Calculated properties

With PET-OMat-S (machine-learned potential), we obtain for a (100)-oriented surface of tetragonal W₄BO (space group I4̄m2) (6.5 Å thick film) a surface energy of 1.50 J/m².

Calculations on a (110)-oriented surface of orthorhombic SnZnCu (space group Fmmm) (6.8 Å thick film) with PET-MAD-S 1.6 (machine-learned potential) yield a surface energy of 0.83 J/m².

Calculations on a (112̄0)-oriented surface of rhombohedral HfPdO₃ (space group R3̄) (5.5 Å thick film) with DFT (PBEsol) (remark: doubtful: it includes the strain energy of another functional's geometry) yield a surface energy of 0.49 J/m².

Calculations on a (0001)-oriented surface of α-Rh₂O₃ (9.3 Å thick film) with DFT-LDA yield a surface energy of 1.94 J/m².

With PET-OMat-S (machine-learned potential), we obtain for a (0001)-oriented surface of hexagonal AuLi₂P (space group P6₃/mmc) (3.9 Å thick film) a surface energy of 0.40 J/m².

With DFT (PBE), we obtain for the (0001) surface of Zr3C2 (space group R-3c) (8.0 Å film) (remark: doubtful: it includes the strain energy of another functional's geometry) a surface energy of 1.21 J/m².

Calculations on a (100)-oriented surface of monoclinic Co₃MgO₄ (space group C2/m) (14.3 Å thick film) with DFT (PBEsol) (remark: not the ground state; doubtful) yield a surface energy of 1.29 J/m².

With DFT (PBE), we obtain for a (110)-oriented surface of cubic GaAg₂Li (space group Fm3̄m) (4.4 Å thick film) (remark: doubtful: it includes the strain energy of another functional's geometry) a surface energy of 0.84 J/m².

Calculations on a (101̄0)-oriented surface of AlNb₂C MAX phase (8.1 Å thick film) with r2SCAN meta-GGA (remark: doubtful: it includes the strain energy of another functional's geometry) yield a surface energy of 2.94 J/m².

With DFT (PBEsol), we obtain for a (001)-oriented surface of orthorhombic Mo₂W (space group Fmmm) (19.9 Å thick film) a surface energy of 3.17 J/m².

With DFT (PBE), we obtain for a (001)-oriented surface of monoclinic W₅Nb₂ (space group C2/m) (5.2 Å thick film) (remark: doubtful: it includes the strain energy of another functional's geometry) a surface energy of 3.59 J/m².

Calculations on a (001)-oriented surface of tetragonal IrNa₄O₄ (space group I4/m) (9.4 Å thick film) with SevenNet-l3i5 (machine-learned potential) yield a surface energy of 0.42 J/m².

Calculations on a (100)-oriented surface of orthorhombic BiLiSeTe (space group Pmn2₁) (6.7 Å thick film) with optB88-vdW (remark: doubtful: it includes the strain energy of another functional's geometry) yield a surface energy of 0.48 J/m².

With DFT (PBEsol), we obtain for a (110)-oriented surface of tetragonal NbAs (space group I4₁md) (3.6 Å thick film) a surface energy of 2.00 J/m².

With DFT (PBE), we obtain for the (100) surface of Cu2AlN2I (space group I-4m2) (3.8 Å film) a surface energy of 0.29 J/m².

Calculations on the (11-20) surface of TaSiC2 (space group R3m) (4.8 Å film) with SevenNet-l3i5 (machine-learned potential) yield a surface energy of 1.82 J/m².

With SevenNet-l3i5 (machine-learned potential), we obtain for a (100)-oriented surface of monoclinic MgSiO₃ (space group C2/m) (15.5 Å thick film) a surface energy of 0.93 J/m².

With DFT-LDA, we obtain for a (100)-oriented surface of monoclinic MoP₂ (space group C2/m) (14.9 Å thick film) (remark: doubtful: it includes the strain energy of another functional's geometry) a surface energy of 1.90 J/m².

Calculations on a (100)-oriented surface of tetragonal Zr₂CsAs₂ (space group I4/mmm) (6.8 Å thick film) with PET-OMAD-S (machine-learned potential) yield a surface energy of 1.00 J/m².

With DFT (PBE), we obtain for a (101)-oriented surface of fct PtCo (10.9 Å thick film) a surface energy of 1.69 J/m².

Calculations on a (110)-oriented surface of orthorhombic Li₂SiO₃ (space group Cmc2₁) (4.6 Å thick film) with DFT-LDA yield a surface energy of 1.80 J/m².

With PET-MAD-S 1.6 (machine-learned potential), we obtain for a (110)-oriented surface of tetragonal Pt₄Ru (space group I4/mmm) (5.9 Å thick film) a surface energy of 2.20 J/m².

Calculations on the (10-10) surface of wurtzite GaSb (space group P63mc) (3.7 Å film) with PET-OMat-S (machine-learned potential) yield a surface energy of 0.35 J/m².

Calculations on a (110)-oriented surface of tetragonal InAu (space group P4/mmm) (8.0 Å thick film) with r2SCAN meta-GGA (remark: doubtful: it includes the strain energy of another functional's geometry) yield a surface energy of 0.45 J/m².